When cubic BaPbCrNbO6 (F-43m, No. 216) is calculated with DFT-r2SCAN (remark: doubtful), the hole effective mass (harmonic mean over directions) is 2.640 m₀.